Computed values

With rev-vdW-DF2, we obtain for Al2AgAu2La (11-20) (No. 164) (11.0 Å film) a vacuum work function of 4.2 eV. With DFT (PBEsol), we obtain for a (10-11)-cut slab of Rh2Cr2C (about 9 Å thick (on the ordered crystal's own axes), with Fe for the outermost Cr) a vacuum work function of 4.9 eV.